Simulation summary

near-interface H-decorated C_Si defect in the polar-face SiO$_{2}$/4H-SiC stack, depth 1.4 Å in the 4H-SiC, SiO$_{2}$ on C-face (000-1), interface 2 by r2SCAN (remark: one site in one model; one charge is only metastable; includes a wider rearrangement of the stack; its depth differs with its charge; the same calculation in HSE06 missed its lab check) => trap energy E$_{T}$ − E$_{V}$ for the +3/+1 transition, with E$_{V}$ of 4H-SiC -0.07 eV, trap energy E$_{T}$ − E$_{V}$ for the +2/+1 transition, with E$_{V}$ of 4H-SiC -0.89 eV